Simulation summary

The reaction MeSO3H → CH3O3S* + H* (by C-H scission; MeSO3H = methanesulfonic acid) on Cu (111), bare (simulation cell cross-section 0.88 nm²) was studied in r2SCAN+rVV10, where its Bader charge of the reacting Cu atom at the transition state equals 0.17 e, its Bader charge of the reacting C atom at the transition state equals -0.34 e and its Bader charge of the reacting H atom at the transition state equals -0.08 e.